Computed values

Na₂Al₂Si₂Te₂Se₅S (space group P1) / r2SCAN+rVV10 / formation energy: -0.84 eV atom⁻¹
K₂Ba₂MgHf₂O₅F₆ (space group P4/nmm) / HSE06 / computed band gap Eg: 5.21 eV
Li₂MgB₄C₄ (space group P2/c) / r2SCAN+rVV10 / ρ_calc: 2.33 g/cc / decomposition energy (negative if stable): 9 meV per atom / E_coh: 5.89 eV atom⁻¹
LiScS₂ (space group R3̄m), phosphorus atom occupying a sulfur lattice site / the study of a defect (r2SCAN+rVV10, against HSE06's band edges, with one trapped carrier's self-interaction removed) / defect formation energy at mid-gap under the most favorable growth conditions: 1.26 eV
KLaMgTeO₆ (space group R3) / r2SCAN / computed band gap Eg: 3.45 eV
BaHfAs₂ (space group R3̄m) / r2SCAN / mean atomic volume: 26.6 Å^3/atom
LaCo₅Si₃ (space group Cmcm) / r2SCAN / maximum local magnetic moment: 1.54 Bohr magnetons / saturation magnetic polarisation Js: 0.00 T / magnitude of the spin polarisation P at the Fermi energy: 0.00 % / energy by which FM order is favored over the best competing order: -11 meV per magnetic atom
Ba3Lu2O5Cl2 (space group I4/mmm) / HSE06 / computed band gap Eg: 5.14 eV